First-principles data

| Formula | Symmetry | Method | Result |
|---|---|---|---|
| K3 La2 O6 Tl1 | C2/m | DFT-HSE06 | calculated smallest direct gap 3.35 eV; calculated E_gap with SO coupling 3.22 eV; calculated lowest direct energy gap with spin–orbit effects 3.33 eV |
| Li4Al3Si3O12Cl | P-43n | DFT-HSE06 | calculated smallest direct gap 6.94 eV; calculated E_gap with SO coupling 6.92 eV |
| Ag1 Br6 Hg2 Li1 | R-3 | DFT-HSE06 | calculated smallest direct gap 2.46 eV; calculated E_gap with SO coupling 2.42 eV; calculated lowest direct energy gap with spin–orbit effects 2.42 eV |
| Cs7NbIn3As5 | P-1 | DFT-HSE06 | calculated smallest direct gap 1.70 eV; calculated E_gap with SO coupling 1.65 eV |